First-principles data

With r²SCAN + transition-state theory, we obtain for interstitial hydrogen in amorphous indium tungsten zinc oxide (In:W:Zn = 3:1:2) (model 5 (155 atoms/cell)) (remark: a learned potential made the glass; the activation energy is too high, to judge by measurements on In-Ga-Zn oxides) a trap-limited defect diffusivity at 100 °C as log10(D in cm²/s), EF at the CBM, trapping in charge state -1 of -21.8, a trap-limited defect diffusivity at 200 °C as log10(D in cm²/s), EF at the CBM, trapping in charge state -1 of -17.4, a trap-limited defect diffusivity at 300 °C as log10(D in cm²/s), EF at the CBM, trapping in charge state -1 of -14.6 and a trap-limited defect diffusivity at 400 °C as log10(D in cm²/s), EF at the CBM, trapping in charge state -1 of -12.6.
With r²SCAN + transition-state theory, we obtain for H interstitial in an amorphous In-Hf mixed oxide (In:Hf = 5:1 by moles of metal) (model 2 (155 atoms/cell)) (remark: a learned potential made the glass; the activation energy is too high, to judge by measurements on In-Ga-Zn oxides) a log10 diffusion coefficient (cm²/s) of the defect with charge +1 at T = 100 °C of -16.3, a log10 diffusion coefficient (cm²/s) of the defect with charge +1 at T = 200 °C of -13.2, a log10 diffusion coefficient (cm²/s) of the defect with charge +1 at T = 300 °C of -11.2 and a log10 diffusion coefficient (cm²/s) of the defect with charge +1 at T = 400 °C of -9.8.